GGA-PBEsol run on Rb2Li2ThO4 [C2/m] finished: θD^el = 267.0 K
GGA-PBEsol run on GaAlNSb [Pmc21] finished: θD^el = 333.4 K
HSE run on VCrC [P3m1] finished: θD^el = 773.9 K
SevenNet-l3i5 (machine-learned potential) run on K2SnHfTe4 [P2/m] finished: θD^el = 149.3 K
SOGGA run on lanthanum scandate [P-6m2] finished: θD^el = 381.2 K
HSE run on CuAl3Ga2O8 [Imm2] finished: θD^el = 654.6 K
GGA-PBEsol run on Ca2SeF2 [I4/mmm] finished: θD^el = 353.0 K
GGA-PBEsol run on LaPdAuZn [R3m] finished: θD^el = 215.1 K